Computed values

rev-vdW-DF2 predicts that the reaction Ta((CH3)3CN)(N(CH3)2)N* → Ta((CH3)3CN)N* + N(CH3)2* on N-terminated ε-TaN(10-11) (remark: this method missed its lab check) has an activation energy (Ea) relative to the adsorbed reactant state of 0.97 eV. rev-vdW-DF2 predicts that RuCl₂* on CsCl-structured RuSi(110), Ru/Si-terminated, precovered with 14.4 Si nm⁻² (0.97 nm² surface supercell) (remark: this method missed its lab check on clean surfaces; the surface itself rearranges; an adsorbed state may be short-lived) has a formation energy referenced to solid Ru and gas-phase HCl and H₂ of -1.91 eV and a change in adsorption energy relative to the clean surface (positive = weaker binding) of -0.86 eV. optB88-vdW on rev-vdW-DF2 geometries gives an ordered monolayer of the alkyne C20H38 (R-C≡CH → RCC* + ½ H2, R = octadecyl) on clean Ir(111) (packing density 5.24 molecules/nm², 1 per supercell) (remark: not checked against measurements; a thicker slab probably binds a little more strongly) a monolayer formation energy per molecule from the uncoated substrate and the vapor (negative values favorable) of -3.25 eV. HSE06-D3(BJ)//r2SCAN+rVV10 predicts that the reaction N2H4 → NHNH2* + H* (dissociative adsorption) on bare α-quartz SiO2(0001), closed by siloxane bridges (1.44 nm² cell) (remark: one edge is a state of the slab's back) has a calculated E_LUMO − E_HOMO of the thin slab before the step (surface states counted) of 7.71 eV, an E_HOMO (slab, vs. vacuum, before reaction) of -9.71 eV and a slab LUMO energy relative to vacuum before the reaction step of -2.00 eV. binary-encounter-Bethe (BEB) theory on G0W0 levels//ωB97X-D3(BJ) gives gaseous nPr (name: propyl radical) (remark: not checked against measurements) a total cross section for ionization by electron impact at 70 eV of 8.96 Å², a total cross section for ionization by electron impact at 100 eV of 8.66 Å², a total cross section for ionization by electron impact at 200 eV of 6.79 Å², a total cross section for ionization by electron impact at 500 eV of 3.93 Å² and a total cross section for ionization by electron impact at 1000 eV of 2.37 Å². ωB97M-V//r2SCAN+rVV10 gives the reaction Zr* + 4 F* + 2 CH3COOH(g) → Zr vacancy + ZrF2(CH3COO)2(g) + 2 HF(g) at a top Zr atom (originally bonded to 6 F; already out on the surface, 6.4 Å from its lattice site) on fluorine-terminated m-ZrO₂(1̄11) with a F surface density of 18.0 nm⁻² (1.33 nm² supercell with the surface rebuilt) (remark: r2SCAN+rVV10 missed its lab check on which materials etch; the surface has many rebuilt forms, and lower ones may exist; the surface is metastable, as it has a lower form) an overall energy of reaction per atom etched of 2.66 eV. DFT (r2SCAN) predicts that an O atom (bonded to 3 In and 1 Ga; 3.90 Å from the defect) at interstitial H (charge -1; as a hydroxyl; nearest metals In at 2.4 Å, In at 2.5 Å, In at 2.5 Å, In at 2.6 Å and Ga at 3.0 Å) in amorphous ternary oxide containing indium and gallium in a mole ratio of 2 to 1 (remark: not checked against measurements; a learned potential made the glass; metals trap two of the electrons, and in HSE06 such forms are almost never as stable as charge +1; includes a lasting rearrangement of the glass; without the cell's charged background, about 0.2 eV higher per unit of positive charge; with the core hole its sign may differ) has an initial-state O 1s core-level shift (CLS) from the mean O binding energy in the defect-free film of 0.54 eV and an initial-state contribution to the O 1s binding energy shift, referenced to the same atom with no defect present of 0.15 eV. DD-r2SCAN gives Co on Si's site in 3C-SiC (space group F-43m) (net spin 3 μB at charge 0 and 4 μB at charge -1, in a metastable form at charge 0) (remark: the spin is unsure; such barriers missed their lab check, and real ones can be far lower) a classical thermal barrier for electron capture from the 1D configuration-coordinate model, starting charge state 0 of 1.23 eV, a nonradiative electron capture barrier in the Marcus approximation, charge state 0 before capture of 1.18 eV and a non-radiative hole-capture barrier by Marcus theory, starting from charge state -1 of 0.49 eV.